When the RbTlS (11-20) surface in P3m1 (film 10.7 angstroms in thickness) is calculated with HISS, the theoretical E_gap is 2.41 eV.
We ran hybrid DFT (HSE06) on the U2SbN2 (101) surface in I4/mmm (film 7.3 angstroms in thickness) (remark: doubtful) and found that its theoretical E_gap is 0.30 eV.
We ran DFT (r2SCAN) on Ni5Co6 in C2/m and found that its theoretical E_gap is 0.00 eV.
When neutral interstitial Ge (Ge(i)) in Sn3Ge7Si6 in R3m (48-atom supercell) is calculated with hybrid DFT (HSE06), the theoretical electronic gap between occupied and empty levels is 0.000 eV.
We ran DFT (r2SCAN) on MgZnC2N4 in P2/m and found that its effective mass of electrons is 0.59 mₑ.
We ran BLYP on La4PdPS2 in P2/m and found that its volume per atom is 28.6 Å3/atom.
When an Al substitutional on Ge (Al(Ge)) (site 2 of 2) in SnGe2SiSe8 in P2 (1 in every 8 substituted) is calculated with BEEF-vdW (remark: doubtful: the moment doesn't fit the electron count, so bands are partly filled on this k-mesh), the total spin moment per cell is 0.764 Bohr magnetons and the maximum atom-resolved spin moment is 0.061 Bohr magnetons.
We ran DFT-PBEsol on LaYInGa in P4mm and found that its volume per atom is 25.5 Å3/atom.